Computed values

crystal & symmetry & method & remark & total magnetic moment per atom [μ_B/atom] & experiment \\
\hline
tetragonal MnTa$_{7}$Ti$_{4}$ & No. 123 & DFT (r2SCAN) & the magnetic order is undecided & 0.1 & - \\
tetragonal PdSi$_{3}$ & No. 119 & DFT (r2SCAN) & - & 0.0 & - \\
triclinic Be$_{4}$Si$_{3}$CN$_{8}$ & No. 1 & DFT (r2SCAN) & - & 0.0 & - \\
FeCr2O4 & I41/amd & r2SCAN+U & - & 0.3 & FeCr2O4 (spinel, Fd-3m): saturation moment per atom 0.11 μB \\
ZnO & - & DFT (r2SCAN) & - & 0.0 & ZnO (P63mc): saturation moment per atom 0.0045 μB (298 K, defect-induced magnetism, 480 nm thick film, maximum versus thickness; bulk is diamagnetic, SQUID magnetometry) \\
triclinic In$_{2}$ZnCuLiTe$_{5}$ & No. 1 & r2SCAN+rVV10 & - & 0.0 & - \\
orthorhombic Ga$_{2}$Se$_{3}$ & No. 44 & r2SCAN+rVV10 & - & 0.0 & - \\
orthorhombic HfAu$_{2}$O$_{5}$ & No. 31 & DFT (r2SCAN) & - & 0.0 & - \\
Ba2SrIrO6 & C2/m & DFT (r2SCAN) & - & 0.0 & - \\
rhombohedral AlN$_{9}$ & No. 166 & DFT (r2SCAN) & - & 0.0 & - \\
tetragonal CoFeLu$_{2}$C$_{2}$ & No. 132 & DFT (PBEsol) & - & 0.0 & - \\
MgGe2Bi2 & P3m1 & r2SCAN+rVV10 & - & 0.0 & - \\
monoclinic Ni$_{2}$P$_{2}$O$_{7}$ & No. 9 & r2SCAN+U & - & 0.0 & - \\
Ta4Pt5Ge5 & I-4 & DFT (r2SCAN) & - & 0.0 & - \\
tetragonal AlPd$_{6}$FeB & No. 85 & DFT (r2SCAN) & - & 0.0 & - \\
triclinic La$_{3}$As$_{4}$ & No. 2 & r2SCAN+rVV10 & - & 0.0 & - \\